r2SCAN+rVV10 gives the etch step (*Si)3Si• + FNO(g) → (*Si)3SiF + NO(g) (the dangling bond taking F from FNO) on Si(111) with a single hydrogen atom chemisorbed on each first-layer silicon atom (1.15 nm² cell) (remark: not checked against measurements) an adsorption energy E$_{ads}$ before reaction (negative = exothermic) of -1.33 eV.

HSE06-D3(BJ)//r2SCAN+rVV10 predicts that the etch step (*NH)2(*O)SiF + CH3F(g) → (*NH)(*O)SiF2 + *NH(CH3) (CH3F breaking the Si-N back bond; NH in place of two of the site's O neighbours) on hydroxylated α-cristobalite SiO$_{2}$(101) with 4.9 single silanols per nm² (1.63 nm² cell) (remark: not checked against measurements) has an E$_{ads}$ before reaction (negative = bound) of -0.47 eV, an energy of the product relative to the separated reactants of 0.20 eV and a ΔE$_{rxn}$ (separated reactants → product, most favourable site found) of -0.39 eV.